Computed values

compound & space group & system & theory & density of states within about 0.4 eV of the Fermi level [states/eV per atom] \\
\hline
Au$_{9}$Ga$_{2}$Bi & P6/mmm & Si substitutional on Ga, site fraction 1/6 & PBEsol & 0.293 \\
Zr$_{4}$AlAs & P4/mcc & neutral As monovacancy, simulation box of 24 atoms & PBEsol & 0.847 \\